{"formula": "TaNb₂WCo₈", "sg": "No. 156", "xc": "PBEsol+DMFT", "largest paramagnetic-state d-shell local moment at long times [μ_B]": 0.310, "max. d-shell μ_inst [μ_B]": 1.750}
{"formula": "W₃MoS₅Te₃", "sg": "No. 8", "case": "neutral missing W atom (site 3 of 3), supercell size: 24 atoms", "xc": "PBEsol+DMFT", "largest paramagnetic-state d-shell local moment at long times [μ_B]": 0.000, "max. d-shell μ_inst [μ_B]": 1.738}
{"formula": "LaCoNiAs₂", "case": "(100) surface slab, ≈8 Å thick, La → Pr substitution at the outermost La sites", "xc": "PBEsol+DMFT", "largest paramagnetic-state d-shell local moment at long times [μ_B]": 0.462, "max. d-shell μ_inst [μ_B]": 1.444, "m*/m_band": 1.386}
{"formula": "chromium gallium carbide (Cr₂GaC)", "sg": "No. 160", "case": "(11-20) face, d_slab = 5.6 Å", "xc": "PBEsol+DMFT", "largest paramagnetic-state d-shell local moment at long times [μ_B]": 2.527, "max. d-shell μ_inst [μ_B]": 2.990}
{"formula": "Pt6Ir4AlCo", "sg": "Amm2", "xc": "PBEsol+DMFT", "remark": "not the ground state", "largest paramagnetic-state d-shell local moment at long times [μ_B]": 1.352, "max. d-shell μ_inst [μ_B]": 1.807, "m*/m_band": 1.532}
{"formula": "LiFeTi₂O₆", "sg": "No. 146", "xc": "PBEsol+DMFT", "remark": "not the ground state", "largest paramagnetic-state d-shell local moment at long times [μ_B]": 4.659, "max. d-shell μ_inst [μ_B]": 4.694}
{"formula": "Ir₂CoPt", "sg": "No. 160", "xc": "PBEsol+DMFT", "largest paramagnetic-state d-shell local moment at long times [μ_B]": 0.807, "max. d-shell μ_inst [μ_B]": 1.632, "m*/m_band": 1.650}
{"formula": "SiN₂", "sg": "No. 205", "case": "substitutional Ti on the Si site, sublattice concentration 1/16", "xc": "PBEsol+DMFT", "largest paramagnetic-state d-shell local moment at long times [μ_B]": 0.000, "max. d-shell μ_inst [μ_B]": 1.200}
{"formula": "B3 beryllium telluride", "case": "substitutional Co on the Be site, sublattice concentration 1/16", "xc": "PBEsol+DMFT", "largest paramagnetic-state d-shell local moment at long times [μ_B]": 2.820, "max. d-shell μ_inst [μ_B]": 2.863}
{"formula": "Cd₄FeOTeSe₃", "sg": "No. 1", "xc": "PBEsol+DMFT", "largest paramagnetic-state d-shell local moment at long times [μ_B]": 3.359, "max. d-shell μ_inst [μ_B]": 3.423}
{"formula": "La₄Ni₃Pb₄", "sg": "No. 146", "case": "neutral antisite Ni on the La sublattice (7-fold site), supercell size: 33 atoms", "xc": "PBEsol+DMFT", "largest paramagnetic-state d-shell local moment at long times [μ_B]": 0.100, "max. d-shell μ_inst [μ_B]": 1.014}
{"formula": "CuInTe2", "sg": "I-42d", "case": "Mn substituting for In, 10% Mn", "xc": "PBEsol+DMFT", "largest paramagnetic-state d-shell local moment at long times [μ_B]": 4.769, "max. d-shell μ_inst [μ_B]": 4.795}
{"formula": "L12 FePt3", "sg": "Pm-3m", "xc": "PBEsol+DMFT", "remark": "not the ground state", "largest paramagnetic-state d-shell local moment at long times [μ_B]": 2.892, "max. d-shell μ_inst [μ_B]": 3.038}
{"formula": "Cr₅Ir", "sg": "No. 123", "case": "(110) face, d_slab = 8.0 Å", "xc": "PBEsol+DMFT", "largest paramagnetic-state d-shell local moment at long times [μ_B]": 1.506, "max. d-shell μ_inst [μ_B]": 2.585, "m*/m_band": 1.719}
{"formula": "FeCo2Al3", "sg": "P4/mmm", "case": "(110) surface, 6.0 Å film", "xc": "PBEsol+DMFT", "largest paramagnetic-state d-shell local moment at long times [μ_B]": 1.595, "max. d-shell μ_inst [μ_B]": 2.154, "m*/m_band": 3.268}
{"formula": "VZn3Ga3", "sg": "R-3m", "xc": "PBEsol+DMFT", "largest paramagnetic-state d-shell local moment at long times [μ_B]": 0.174, "max. d-shell μ_inst [μ_B]": 1.962, "m*/m_band": 1.149}
{"formula": "FeSeO3F", "sg": "P21/c", "xc": "PBEsol+DMFT", "remark": "not the ground state", "largest paramagnetic-state d-shell local moment at long times [μ_B]": 4.742, "max. d-shell μ_inst [μ_B]": 4.766}
{"formula": "NiZrF₆", "sg": "No. 148", "xc": "PBEsol+DMFT", "largest paramagnetic-state d-shell local moment at long times [μ_B]": 1.927, "max. d-shell μ_inst [μ_B]": 1.946}
{"formula": "Zr₂NiP₂", "sg": "No. 194", "case": "(10-10) face, d_slab = 6.5 Å", "xc": "PBEsol+DMFT", "largest paramagnetic-state d-shell local moment at long times [μ_B]": 0.070, "max. d-shell μ_inst [μ_B]": 1.024, "m*/m_band": 1.089}
{"formula": "TaMoC2", "sg": "P-3m1", "case": "neutral Mo vacancy, 36-atom cell", "xc": "PBEsol+DMFT", "largest paramagnetic-state d-shell local moment at long times [μ_B]": 0.177, "max. d-shell μ_inst [μ_B]": 1.743}
{"formula": "1T-vanadium disulfide", "case": "substitutional Sc on the vanadium site, sublattice concentration 1/9", "xc": "PBEsol+DMFT", "largest paramagnetic-state d-shell local moment at long times [μ_B]": 0.485, "max. d-shell μ_inst [μ_B]": 1.849}
{"formula": "MnBiS₂Br", "sg": "No. 12", "case": "neutral missing Mn atom (next to 4 Br and 2 S), supercell size: 30 atoms", "xc": "PBEsol+DMFT", "remark": "not the ground state", "largest paramagnetic-state d-shell local moment at long times [μ_B]": 4.764, "max. d-shell μ_inst [μ_B]": 4.790}
{"formula": "CaPd₇", "sg": "No. 225", "xc": "PBEsol+DMFT", "largest paramagnetic-state d-shell local moment at long times [μ_B]": 0.079, "max. d-shell μ_inst [μ_B]": 0.689}
{"formula": "Ti₂Pt", "sg": "No. 139", "case": "substitutional Ag on the Pt site, sublattice concentration 1/9", "xc": "PBEsol+DMFT", "largest paramagnetic-state d-shell local moment at long times [μ_B]": 0.098, "max. d-shell μ_inst [μ_B]": 1.643}
{"formula": "HfRhAs", "case": "(10-10) surface slab, film thickness ~11 Å, plane indexed on the ordered lattice, Ti replacing the outermost Hf atoms", "xc": "PBEsol+DMFT", "largest paramagnetic-state d-shell local moment at long times [μ_B]": 0.532, "max. d-shell μ_inst [μ_B]": 1.663, "m*/m_band": 1.304}
{"formula": "Nb₄WCr₃N₄", "sg": "No. 38", "xc": "PBEsol+DMFT", "largest paramagnetic-state d-shell local moment at long times [μ_B]": 0.118, "max. d-shell μ_inst [μ_B]": 1.946}
{"formula": "platinum pernitride (PtN₂)", "sg": "No. 205", "case": "substitutional Mn on the Pt site, 25% Mn doping", "xc": "PBEsol+DMFT", "largest paramagnetic-state d-shell local moment at long times [μ_B]": 3.299, "max. d-shell μ_inst [μ_B]": 3.496}
{"formula": "MgNiP", "sg": "No. 194", "case": "substitutional As on the P site, sublattice concentration 1/8", "xc": "PBEsol+DMFT", "largest paramagnetic-state d-shell local moment at long times [μ_B]": 0.071, "max. d-shell μ_inst [μ_B]": 0.949}
{"formula": "MnFeCo₂", "sg": "No. 119", "case": "neutral missing Mn atom, supercell size: 32 atoms", "xc": "PBEsol+DMFT", "largest paramagnetic-state d-shell local moment at long times [μ_B]": 1.610, "max. d-shell μ_inst [μ_B]": 2.558}
{"formula": "L12 Ni₃Ge", "case": "substitutional Sb on the Ni site, 16.7% Sb doping", "xc": "PBEsol+DMFT", "largest paramagnetic-state d-shell local moment at long times [μ_B]": 0.085, "max. d-shell μ_inst [μ_B]": 0.991}
{"formula": "L12 titanium trialuminide", "case": "substitutional Pt on the Ti site, sublattice concentration 1/8", "xc": "PBEsol+DMFT", "largest paramagnetic-state d-shell local moment at long times [μ_B]": 0.152, "max. d-shell μ_inst [μ_B]": 1.664}
{"formula": "L12 Fe3Ga", "sg": "Pm-3m", "case": "(311) surface, 5.4 Å film", "xc": "PBEsol+DMFT", "largest paramagnetic-state d-shell local moment at long times [μ_B]": 2.528, "max. d-shell μ_inst [μ_B]": 2.736}